DFT results

We ran rev-vdW-DF2 on NbPdS6Ta (space group Cm, No. 8) and found that its DOS within ~0.2 eV of EF is 0.157 states/eV per atom.

We ran GGA-PBE on the (100) surface of LaGeSn (space group I-4m2) (8.7 Å film) and found that its DOS within ~0.2 eV of EF is 0.412 states/eV per atom.

We ran rev-vdW-DF2 on a GeSi3W2(010) slab (space group Amm2, No. 38) (6.9 Å thick film) (remark: doubtful) and found that its DOS within ~0.2 eV of EF is 0.644 states/eV per atom.

When a GeSiZr2(010) slab (space group P2_1/m, No. 11) (3.9 Å thick film) is calculated with GGA-PBE, the DOS within ~0.2 eV of EF is 0.691 states/eV per atom.

When a 2D sheet of Te2Zr (space group P-3m1, No. 164) (3 monolayers) is calculated with GGA-PBE, the DOS within ~0.2 eV of EF is 0.318 states/eV per atom.

When a (100)-oriented film of PdPt (~9 Å thick ({111} of the parent cubic lattice)) is calculated with GGA-PBE, the DOS within ~0.2 eV of EF is 2.142 states/eV per atom.

We ran r2SCAN+rVV10 on an AlCoCuTi(110) slab (space group P4mm, No. 99) (5.9 Å thick film) and found that its DOS within ~0.2 eV of EF is 0.552 states/eV per atom.

We ran LDA on a (100)-oriented film of Ge2Si4W3 (thickness ≈ 12 Å, indexed as {112} in the underlying tetragonal cell) and found that its DOS within ~0.2 eV of EF is 0.418 states/eV per atom.